With ωB97X-D3(BJ), we obtain for the gas-phase ligand exchange WH2(CH3)4 + SiH4 → WH3(CH3)3 + SiH3CH3 a Δ_rS(298 K, 1 bar) of 8.9 J/(mol K) and a zero-point vibrational energy contribution to the heat of reaction of 2.5 kJ mol⁻¹. With ωB97X-D3(BJ), we obtain for the gas-phase addition Mo((CH3)3CN)2Cl2 + HI → Mo((CH3)3CNH)((CH3)3CN)Cl2I a Δ_rS(298 K, 1 bar) of -155.8 J/(mol K) and a zero-point vibrational energy contribution to the heat of reaction of 19.9 kJ mol⁻¹.